DFT results

According to EAM (force field), Co2Pt3Ni (P-3m1) has an arithmetic mean of the Voigt and Reuss shear moduli of 63.60 GPa, an isotropic Young's modulus in the Voigt–Reuss–Hill (VRH) scheme of 174.2 GPa, an elastic constant C11 of 327.1 GPa, an elastic constant C12 of 183.0 GPa, an elastic constant C13 of 162.4 GPa and an elastic constant C33 of 334.2 GPa. At the SevenNet-l3i5 (machine-learned potential) level, Sc2NO (C2/c) shows an arithmetic mean of the Voigt and Reuss shear moduli of 100.7 GPa, an isotropic Young's modulus in the Voigt–Reuss–Hill (VRH) scheme of 255.7 GPa, a Poisson's ratio (Voigt–Reuss–Hill average) of 0.269, a speed of sound (longitudinal, polycrystalline) of 8.512 km s⁻¹, a transverse elastic wave velocity in the polycrystal of 4.783 km s⁻¹ and a Debye temperature from elastic constants of 706.0 K. At the DFT (PBEsol) level, Sr2HfTe4 (Pbam) shows an arithmetic mean of the Voigt and Reuss shear moduli of 18.54 GPa, an isotropic Young's modulus in the Voigt–Reuss–Hill (VRH) scheme of 47.64 GPa, a Poisson's ratio (Voigt–Reuss–Hill average) of 0.285, a speed of sound (longitudinal, polycrystalline) of 3.181 km s⁻¹ and a transverse elastic wave velocity in the polycrystal of 1.745 km s⁻¹. According to EAM (force field), AlPtW₃Mo₂Ti (P1) has an arithmetic mean of the Voigt and Reuss shear moduli of 99.31 GPa, an isotropic Young's modulus in the Voigt–Reuss–Hill (VRH) scheme of 263.8 GPa, an ω_max(Γ) of the simulation cell of 393.5 cm-1, a TiMo₅PtAl–TiW₅PtAl mixing energy (Pmm2 endmembers as reference) of 1.611 meV/atom, a Poisson's ratio (Voigt–Reuss–Hill average) of 0.328 and a speed of sound (longitudinal, polycrystalline) of 5.544 km s⁻¹. At the SevenNet-0 (machine-learned potential) level, Ba4In4As3P (Pm) shows an arithmetic mean of the Voigt and Reuss shear moduli of 11.62 GPa, an isotropic Young's modulus in the Voigt–Reuss–Hill (VRH) scheme of 30.74 GPa, an ω_max(Γ) of the simulation cell of 182.8 cm-1, a BaInP–BaInAs mixing energy (Pnma endmembers as reference) of 1.123 meV/atom, a Poisson's ratio (Voigt–Reuss–Hill average) of 0.323 and a speed of sound (longitudinal, polycrystalline) of 2.893 km s⁻¹. According to PET-OMAD-S (machine-learned potential), ZrZn₂Ge₂ (Cmcm) has an arithmetic mean of the Voigt and Reuss shear moduli of 52.71 GPa, an isotropic Young's modulus in the Voigt–Reuss–Hill (VRH) scheme of 135.9 GPa, a Poisson's ratio (Voigt–Reuss–Hill average) of 0.289, a speed of sound (longitudinal, polycrystalline) of 4.851 km s⁻¹, a transverse elastic wave velocity in the polycrystal of 2.641 km s⁻¹ and a Debye temperature from elastic constants of 347.1 K. At the MACE-MPA-0 (machine-learned potential) level, SrCaAuAsO6 (Cm) shows an arithmetic mean of the Voigt and Reuss shear moduli of 24.62 GPa, an isotropic Young's modulus in the Voigt–Reuss–Hill (VRH) scheme of 68.03 GPa, an ω_max(Γ) of the simulation cell of 668.3 cm-1, a Sr₂AuAsO₆–Ca₂AuAsO₆ mixing energy (C2/m endmembers as reference) of 7.475 meV/atom, a Poisson's ratio (Voigt–Reuss–Hill average) of 0.382 and a speed of sound (longitudinal, polycrystalline) of 4.571 km s⁻¹. According to PET-OMat-S (machine-learned potential), Ga₂Al₄Ti₉ (Cm) has an arithmetic mean of the Voigt and Reuss shear moduli of 41.96 GPa, an isotropic Young's modulus in the Voigt–Reuss–Hill (VRH) scheme of 112.0 GPa, an ω_max(Γ) of the simulation cell of 343.6 cm-1, a Ti₃Al₂–Ti₃Ga₂ mixing energy (R3̄m endmembers as reference) of -1.541 meV/atom, a Poisson's ratio (Voigt–Reuss–Hill average) of 0.334 and a speed of sound (longitudinal, polycrystalline) of 6.078 km s⁻¹. At the MACE-MPA-0 (machine-learned potential) level, InCdZnNaS₄ (Cm) shows an arithmetic mean of the Voigt and Reuss shear moduli of 13.29 GPa, an isotropic Young's modulus in the Voigt–Reuss–Hill (VRH) scheme of 36.08 GPa, an ω_max(Γ) of the simulation cell of 317.8 cm-1, a NaCd₂InS₄–NaZn₂InS₄ mixing energy (Cm endmembers as reference) of 3.531 meV/atom, a Poisson's ratio (Voigt–Reuss–Hill average) of 0.357 and a speed of sound (longitudinal, polycrystalline) of 4.037 km s⁻¹. At the HSE06+D3(BJ) level, bismuth tribromide (R3̄) shows an arithmetic mean of the Voigt and Reuss shear moduli of 6.84 GPa, an isotropic Young's modulus in the Voigt–Reuss–Hill (VRH) scheme of 17.60 GPa, an elastic constant C11 of 26.18 GPa, an elastic constant C12 of 11.57 GPa, an elastic constant C13 of 6.99 GPa and an elastic constant C33 of 21.31 GPa. According to PET-OMat-S (machine-learned potential), MgAgInSe3 (Cm) has an arithmetic mean of the Voigt and Reuss shear moduli of 13.41 GPa, an isotropic Young's modulus in the Voigt–Reuss–Hill (VRH) scheme of 36.46 GPa, a Poisson's ratio (Voigt–Reuss–Hill average) of 0.359, a speed of sound (longitudinal, polycrystalline) of 3.593 km s⁻¹, a transverse elastic wave velocity in the polycrystal of 1.684 km s⁻¹ and a Debye temperature from elastic constants of 185.2 K. According to PET-OMAD-S (machine-learned potential), Tl3AsSe2S (Cm) has an arithmetic mean of the Voigt and Reuss shear moduli of 6.50 GPa, an isotropic Young's modulus in the Voigt–Reuss–Hill (VRH) scheme of 17.81 GPa, an ω_max(Γ) of the simulation cell of 330.1 cm-1, a Tl₃AsSe₃–Tl₃AsS₃ mixing energy (R3m endmembers as reference) of 1.752 meV/atom, a Poisson's ratio (Voigt–Reuss–Hill average) of 0.370 and a speed of sound (longitudinal, polycrystalline) of 2.023 km s⁻¹.